Calculations on a single molybdenum atom adsorbed on the Al-terminated (001) facet of C2/m-structured Al8Mo3 (ideally cut slab, termination of lowest surface energy, bulk cell with β = 101°) with GGA-PBEsol (remark: the same calculation in r2SCAN missed its lab check on pure metals' adatoms; a lower path may exist; uses lower magnetic states in which it wasn't relaxed) yield a migration barrier across [0-10] of 2.14 eV and a ΔEf + ΔEm for diffusive transport perpendicular to [0-10], stoichiometric crystal at 300 °C of 3.09 eV.
Calculations on a single Hf vacancy at the mixed Hf/Si-terminated HfSi(001) surface (FeB type) (unreconstructed surface, lowest-energy termination) with RPBE (remark: the same calculation in r2SCAN missed its lab check on pure metals' adatoms; a lower path may exist; this ideal face wouldn't be stable in equilibrium) yield a migration barrier across [010] of 3.28 eV and a ΔEf + ΔEm for diffusive transport perpendicular to [010], stoichiometric crystal at 300 °C of 3.88 eV.
Calculations on the Ni vacancy on Ni/Si-terminated δ-Ni2Si(001) (unreconstructed surface, lowest-energy termination) with r2SCAN meta-GGA (remark: this method missed its lab check on pure metals' adatoms; a lower path may exist; a lower form of the defect may exist; this ideal face wouldn't be stable in equilibrium) yield a migration barrier across [010] of 1.76 eV and a ΔEf + ΔEm for diffusive transport perpendicular to [010], stoichiometric crystal at 300 °C of 2.22 eV.
Calculations on Sn migration by the interstitial mechanism in monoclinic ZrO2 [P21/c] (path: the lowest for long-range travel along one line, charge +4) with r2SCAN meta-GGA (remark: not checked against measurements) yield a barrier height for migration of 2.33 eV, a migration volume (positive if pressure raises the barrier) of 7.0 Å^3, a strain derivative of the migration barrier for biaxial strain in the (001) plane (tensile positive) of -79 meV/% and a slope of the hopping barrier versus tensile strain for uniaxial loading along [100] of -72 meV/%.
Calculations on diffusion of the Sc vacancy along the coincidence interface of Al3Sc(111) with N-terminated WC-type TaN(0001) (1:4 coincidence cell, rotation angle 0°, TaN strained by -1.6% and -1.6%) with RPBE (remark: the same calculation in r2SCAN missed its lab check; an idealized interface) yield a migration energy barrier in the [10-1] direction of 2.29 eV, a migration energy barrier in the [-12-1] direction of 2.29 eV, a lowest-direction migration energy relative to bulk of -0.94 eV and a migration barrier in the easiest direction minus the bulk's, plus the segregation energy of -1.58 eV.
Calculations on interstitial Ca diffusion in 3C-SiC (path: the lowest for long-range travel, charge +2) with HSE06 hybrid DFT (remark: not checked against measurements) yield a barrier height for migration of 1.53 eV.
With GGA-PBEsol, we obtain for Zn migration by the interstitial mechanism in diamond cubic Si [Fd-3m] (path: the lowest for long-range travel, charge 0) a barrier height for migration of 0.85 eV.
Calculations on Ta diffusing by the vacancy mechanism in RuAl [Pm-3m] (on the Al sublattice, in a pair with one Al vacancy) with PBEsol on r²SCAN geometries (remark: not checked against measurements; activation energies built on it missed their lab check) yield an Em (3D) of 4.00 eV and an E_saddle,max (solute hops) − E_min (solute–vacancy pair) of 4.00 eV.
Calculations on diffusion of the interstitial H along the Σ3 (111)[1-10] symmetric tilt grain boundary in CsCl-type IrAl with r2SCAN meta-GGA (remark: not checked against measurements) yield a migration energy barrier in the [1-10] direction of 0.81 eV, a migration energy barrier in the [11-2] direction of 0.81 eV, a lowest-direction migration energy relative to bulk of 0.25 eV and a migration barrier in the easiest direction minus the bulk's, plus the segregation energy of -1.38 eV.
Calculations on Al_Y–V_Y defect complex in Al3Y [P63/mmc] with GGA-PBEsol (remark: the same calculation in r2SCAN missed its lab check on diffusion in compounds) yield a migration barrier in the basal plane of 3.05 eV, an activation enthalpy of diffusion perpendicular to c, ΔHf + ΔHm, at stoichiometry and 300 °C of 6.42 eV, a migration energy along the c axis of 2.90 eV and an activation enthalpy for diffusion parallel to c, ΔHf + ΔHm, at stoichiometry and 300 °C of 6.27 eV.
Calculations on Cu diffusing by the vacancy mechanism in NbN [P-6m2] (on the N sublattice, in a pair with one N vacancy) with r2SCAN meta-GGA (remark: not checked against measurements; activation energies built on it missed their lab check) yield a migration energy in the (001) plane of 2.87 eV, an upper-bound activation energy for migration in three dimensions of 5.29 eV and an E_saddle,max (solute hops) − E_min (solute–vacancy pair) of 0.51 eV.
Calculations on the Al vacancy on Al/Ti-terminated D022 Al3Ti(112) (ideal cut) with GGA-PBEsol (remark: the same calculation in r2SCAN missed its lab check on pure metals' adatoms; its lowest form is Ti vacancy plus Ti on Al's site; this ideal face wouldn't be stable in equilibrium) yield an activation energy for migration along [11-1] of 1.55 eV, a diffusion activation energy parallel to [11-1], including the defect formation energy, for the stoichiometric crystal at 300 °C of 2.82 eV, a migration barrier along [11-1] relative to the lowest metastable state on the path of 1.20 eV, a migration barrier across [11-1] of 0.98 eV, a ΔEf + ΔEm for diffusive transport perpendicular to [11-1], stoichiometric crystal at 300 °C of 2.25 eV and a migration energy barrier Em across [11-1] with respect to the path's lowest metastable configuration of 0.63 eV.